At the r2SCANh level, PdIn16Ge7S32 (space group C2/m, No. 12) shows a magnetic moment of 0.00 μB per atom. At the HSE level, BeSiP2 (space group I-42d) shows a magnetic moment of 0.00 μB per atom. At the r²SCAN level, Cd2AlTaO6 (space group R-3, No. 148) shows a magnetic moment of 0.00 μB per atom. At the r2SCAN+rVV10 level, Ni22Ge7S4 (space group Cm) (remark: the magnetic order is undecided) shows a magnetic moment of 0.02 μB per atom. According to r2SCAN+rVV10, InTeI (space group Pmn21, No. 31) has a magnetic moment of 0.00 μB per atom. At the r²SCAN level, CrNbO4 (space group P-421m, No. 113) shows a magnetic moment of 0.00 μB per atom. At the r2SCAN+rVV10 level, Ra3Ge2Si2Se (space group Pnma, No. 62) shows a magnetic moment of 0.00 μB per atom. At the HSE level, Al7Si28BC28N8 (space group P3m1, No. 156) shows a magnetic moment of 0.00 μB per atom. According to GGA-PBEsol, Zn8B12O25 (space group P-43m, No. 215) has a magnetic moment of 0.00 μB per atom. At the r2SCAN+U level, NiO2 (space group I41/amd, No. 141) shows a magnetic moment of 0.00 μB per atom. At the r²SCAN level, RhIrCu2B2 (space group Cc) shows a magnetic moment of 0.00 μB per atom. According to r²SCAN, Li2WO4·H2O (space group P21, No. 4) has a magnetic moment of 0.00 μB per atom. At the r²SCAN level, La2Tl (space group P-6m2, No. 187) shows a magnetic moment of 0.00 μB per atom. At the r2SCANh level, NaCaMnV2(PO4)3 (space group C2/c, No. 15) shows a magnetic moment of 0.00 μB per atom. At the r²SCAN level, CeFeGe2 (space group Immm, No. 71) shows a magnetic moment of 0.00 μB per atom. At the r2SCAN+rVV10 level, Ac5Sc2Nb3Te5 (space group I4/mmm) shows a magnetic moment of 0.00 μB per atom.